DFT results

- Sr6Se5 in C2/m: HSE06 + spin-orbit coupling undoped carriers of each sign (600 K) 3.8e+17 per cm³, undoped carriers of each sign (900 K) 6.2e+18 per cm³
- rhombohedral Ag3Bi3TiS8 in R-3m, rhombohedral: r²SCAN + spin-orbit coupling (remark: The undoped crystal's own electrons and holes change the coefficient by 10 μV/K or more up to 10¹⁸ per cm³ at 600 K and up to 10¹⁹ at 900 K, and the second set's often at heavier doping and lower temperature too. Those values hang on the gap, and on giving electrons and holes the same relaxation time. r2SCAN usually makes a gap too narrow. HSE06 gives these bands a gap of 0.89 eV) undoped carriers of each sign (300 K) 1.8e+15 per cm³, undoped carriers of each sign (600 K) 1.3e+18 per cm³, undoped carriers of each sign (900 K) 1.5e+19 per cm³
- hexagonal BaAgP in P63/mmc, hexagonal: r²SCAN + spin-orbit coupling (remark: The undoped crystal's own electrons and holes change the coefficient by 10 μV/K or more up to 10¹⁸ per cm³ at 600 K and up to 10¹⁹ at 900 K, and the second set's often at heavier doping and lower temperature too. Those values hang on the gap, and on giving electrons and holes the same relaxation time. r2SCAN usually makes a gap too narrow. HSE06 gives these bands a gap of 0.74 eV) undoped carriers of each sign (300 K) 5.7e+15 per cm³, undoped carriers of each sign (600 K) 9.2e+17 per cm³, undoped carriers of each sign (900 K) 7.2e+18 per cm³
- tetragonal La5AgS8 in I-4, tetragonal: r²SCAN + spin-orbit coupling undoped carriers of each sign (900 K) 1.9e+15 per cm³
- monoclinic Hg2Ge2As3P in C2, monoclinic: HSE06 + spin-orbit coupling undoped carriers of each sign (300 K) 3.7e+17 per cm³, undoped carriers of each sign (600 K) 1.6e+18 per cm³, undoped carriers of each sign (900 K) 4e+18 per cm³
- monoclinic Ag2CdSiSe3S in Cm, monoclinic: HSE06 + spin-orbit coupling undoped carriers of each sign (900 K) 3.1e+15 per cm³
- monoclinic SrP2 in P21/c, monoclinic: HSE06 + spin-orbit coupling undoped carriers of each sign (900 K) 1.4e+16 per cm³
- tetragonal MgHgZn2Se4 in I-42m, tetragonal: r²SCAN + spin-orbit coupling undoped carriers of each sign (900 K) 5.1e+15 per cm³
- orthorhombic CuS2F in C2221, orthorhombic: r²SCAN + spin-orbit coupling (remark: The undoped crystal's own electrons and holes change the coefficient by 10 μV/K or more up to 10²¹ per cm³ at 300 K, up to 10²¹ at 600 K and up to 10²¹ at 900 K, and the second set's often at heavier doping and lower temperature too. Those values, of which some even have their sign reversed, hang on the overlap, and on giving electrons and holes the same relaxation time. r2SCAN can close a real gap. HSE06 gives these bands no gap) undoped carriers of each sign (300 K) 8.9e+20 per cm³, undoped carriers of each sign (600 K) 9.2e+20 per cm³, undoped carriers of each sign (900 K) 9.7e+20 per cm³
- cubic TaTc in Pm-3m, cubic: HSE06 + spin-orbit coupling undoped carriers of each sign (300 K) 3.1e+21 per cm³, undoped carriers of each sign (600 K) 3.1e+21 per cm³, undoped carriers of each sign (900 K) 3.1e+21 per cm³
- Cu3AsS4 in Pmn21: r²SCAN + spin-orbit coupling (remark: The undoped crystal's own electrons and holes change the coefficient by 10 μV/K or more up to 10¹⁸ per cm³ at 300 K, up to 10²⁰ at 600 K and up to 10²⁰ at 900 K, and the second set's often at heavier doping and lower temperature too. Those values, of which some even have their sign reversed, hang on the gap, and on giving electrons and holes the same relaxation time. r2SCAN usually makes a gap too narrow. HSE06 gives these bands a gap of 0.94 eV) undoped carriers of each sign (300 K) 2.7e+17 per cm³, undoped carriers of each sign (600 K) 9.8e+18 per cm³, undoped carriers of each sign (900 K) 5.2e+19 per cm³
- rhombohedral TeSe2 in R-3m, rhombohedral: HSE06 + spin-orbit coupling undoped carriers of each sign (300 K) 2.6e+16 per cm³, undoped carriers of each sign (600 K) 1.6e+18 per cm³, undoped carriers of each sign (900 K) 8.2e+18 per cm³